Computed values

initial complex of CuI with BCl₃ on the gas-phase ligand-exchange pathway to CuCl + BCl₂I, singlet state by ωB97X-D3(BJ) → Cu–I separation for the bond that undergoes scission in the reaction 2.37 Å, Cu-I MBO (bond broken on reaction) 1.06, B–Cl separation for the bond that undergoes scission in the reaction 1.78 Å, B-Cl MBO (bond broken on reaction) 1.13, r(Cu–Cl) for the bond made in the reaction 2.27 Å, Mayer bond order for the copper–chlorine bond established in the course of the reaction 0.43